DFT results

LDA predicts that V2Ru2PtAu3 in Fmmm (remark: doubtful: it includes the strain energy of another functional's geometry) has an enthalpy of mixing ΔH_mix from the P4/mmm end members VRuPt2 and VRuAu2 of 29.33 meV/atom.